Computed values

We ran HISS on Na₂AuCoO₄ (Amm2) (remark: not the ground state) and found that its calculated bandgap energy is 3.80 eV.